DFT results

DFT-HSE06 run on wurtzite gallium nitride, pair made of a Be substitutional on Ga and a Be substitutional on Ga (BeGa–BeGa), in its lowest form at each charge (remark: the pair may not be bound; not checked against measurements) finished: Ω_rel for q = -2 with E_F at the valence-band maximum = -13.1 Å^3, defect relaxation volume in charge state -2 at E_F = E_CBM = -25.3 Å^3, ∂E^f/∂ε_biax, (001) plane, tensile ε > 0, q = -2, E_F = VBM = 298 meV/%, strain derivative of the defect formation energy for uniaxial stress along [100] (tensile strain positive), charge state -2, E_F at the VBM, minimum over defect orientations = 98 meV/%, strain coefficient of the formation energy (tension positive) for uniaxial loading along [100] with free lateral relaxation, most positive over orientations, charge -2, Fermi level at E_V = 103 meV/%
DFT-r2SCAN run on hexagonal germanium dioxide, pair made of an Y substitutional on Ge and a F substitutional on O (YGe–FO), in its lowest form at each charge (remark: not checked against measurements) finished: Ω_rel for q = +1 with E_F at the valence-band maximum = 8.8 Å^3, defect relaxation volume in charge state +1 at E_F = E_CBM = 15.5 Å^3
DFT-r2SCAN run on zinc-blende ZnSe (#216), Ag substitutional on Zn (AgZn), in its lowest form at each charge (remark: not checked against measurements) finished: defect relaxation volume for q = 0 = 6.6 Å^3, lowest (most negative or least positive) strain derivative of the formation energy among defect orientations, (001) biaxial tension, q = 0 = -68 meV/%, largest (most positive or least negative) strain derivative of the formation energy among defect orientations, (001) biaxial tension, q = 0 = 1 meV/%, strain sensitivity of the defect formation energy under [110] uniaxial tensile stress, signed minimum over orientations (q = 0) = -34 meV/%, maximum ∂E_form/∂ε over orientations, uniaxial tension along [110] with lateral relaxation, charge state 0 = 0 meV/%
DD-r2SCAN run on 2H-aluminum nitride, pair made of a Zn substitutional on Al and a Ca substitutional on Al (ZnAl–CaAl), in its lowest form at each charge (remark: not checked against measurements) finished: Ω_rel for q = -1 with E_F at the valence-band maximum = 15.8 Å^3, defect relaxation volume in charge state -1 at E_F = E_CBM = 8.8 Å^3, ∂E^f/∂ε_biax, (001) plane, tensile ε > 0, q = -1, E_F = VBM = -494 meV/%, ∂E_form/∂ε for [100] uniaxial loading with free lateral relaxation, tensile strain positive, charge -1, Fermi energy at the VBM = -176 meV/%
DFT-r2SCAN run on ferroelectric orthorhombic hafnium oxide, pair made of a Sr substitutional on Hf and a F substitutional on O (SrHf–FO), in its lowest form at each charge (remark: not checked against measurements) finished: Ω_rel for q = -1 with E_F at the valence-band maximum = 13.3 Å^3, defect relaxation volume in charge state -1 at E_F = E_CBM = 11.5 Å^3, ∂E^f/∂ε_biax, (001) plane, tensile ε > 0, q = -1, E_F = VBM = -233 meV/%, ∂E_form/∂ε for [100] uniaxial loading with free lateral relaxation, tensile strain positive, charge -1, Fermi energy at the VBM = -55 meV/%
DFT-HSE06 run on 4H-SiC (P63mc), C on Si's site next to Mg on Si's site, in its lowest form at each charge (remark: the spin is unsure; not checked against measurements) finished: defect relaxation volume for q = 0 = 2.7 Å^3, biaxial strain coefficient of the formation energy, (001) plane, tensile strain positive, charge state q = 0 = -115 meV/%, strain sensitivity of the defect formation energy under [100] uniaxial tensile stress, signed minimum over orientations (q = 0) = -108 meV/%, maximum ∂E_form/∂ε over orientations, uniaxial tension along [100] with lateral relaxation, charge state 0 = 64 meV/%
HSEsol run on zircon-type ZrSiO₄, pair made of an Y substitutional on Zr and a P substitutional on Si (YZr–PSi), in its lowest form at each charge (remark: not checked against measurements) finished: Ω_rel for q = +1 with E_F at the valence-band maximum = 6.6 Å^3, defect relaxation volume in charge state +1 at E_F = E_CBM = 10.6 Å^3
DFT-r2SCAN run on cubic Sc2O3 (Ia-3), interstitial C, in the lowest form on its migration path (remark: a rival form or path lies close; not checked against measurements) finished: Ω_rel for q = -2 with E_F at the valence-band maximum = 11.6 Å^3, defect relaxation volume in charge state -2 at E_F = E_CBM = 8.9 Å^3